Computed values

Q: What does LDA give for C12H4I4Se2S4 [P-1] (at 2 GPa)?
A: The theoretical band gap is 0.00 eV.

Task: estimate the LDA result for Sn3ZrSe8 [Cm] (on the lattice of ZrSn3S8).
Answer: theoretical band gap 0.00 eV